Calculated properties

compound; symmetry; method; remark; net moment [μB/atom]
SrNiO2; Pmmm, #47; r²SCAN+U; -; 0.00
VCu5Sn2; Pm, #6; HSE06; the magnetic order is undecided; 0.00
FeNi3Pd2; C2/m, #12; r²SCAN; -; 1.00
CaAs2O6; P-31m, #162; r²SCAN; -; 0.00
Ag3MgAu6Al2O6; Cm; r²SCAN; -; 0.00
Na2P; P-6m2; r²SCAN; the magnetic order is undecided; 0.11
SrRh3O6; Cmcm; r²SCAN; the magnetic order is undecided; 0.00
V2WO8; Cmcm, #63; r²SCAN+rVV10; -; 0.00
PbCe2ThGe4O16; C2, #5; r²SCAN; -; 0.00
MnRu2Ga3; C2, #5; r²SCAN; -; 0.00
MgNiO2; I41/amd, #141; HSE06; -; 0.00
GdIn7Se19S; P21, #4; r²SCAN+rVV10; the magnetic order is undecided; 0.25
Ca2As2O7; P-1; r²SCAN; -; 0.00
Y5AlSi6O21; C2; PBEsol; -; 0.00
LiEr3Ir2; P-3m1, #164; r²SCAN; 4f moments left out; 0.00
Hg3WO5; P3, #143; r²SCAN; -; 0.00
LiMg2Cd2AlTe6; C2, #5; HSE06+D3; -; 0.00
Hf3B3Sb2; P-3m1; r²SCAN; -; 0.00
Pm8Al3N6; P-3m1, #164; r²SCAN; 4f moments left out; 0.00
Sr10Al4Si6O; Immm, #71; r²SCAN; -; 0.00
Cu3Sc2AlO6; R-3c; r²SCAN; -; 0.00
K3IrSn12; Fm-3, #202; r²SCAN+rVV10; -; 0.00
YCo3Ni2; P6/mmm; r²SCAN; -; 0.96
LiPt2Be; Fm-3m, #225; r²SCAN; -; 0.00
high-temperature barium metasilicate; -; r²SCAN+rVV10; -; 0.00
ZnB12H12; C2/c, #15; r²SCAN; -; 0.00
Fe5Ga2Al; I4/mmm, #139; r²SCAN; -; 1.52
Cs2RbIn2AlSe6; I4/mcm, #140; r²SCAN+rVV10; -; 0.00
Ce8Pt2ZrO20; Cmmm, #65; r²SCAN; -; 0.02
SrLa2Ga2ZrN6; Cc, #9; r²SCAN+rVV10; -; 0.00
Sr32O31; P2/m, #10; r²SCAN; -; 0.00
LaCo2Al9; I41/amd, #141; r²SCAN; -; 0.00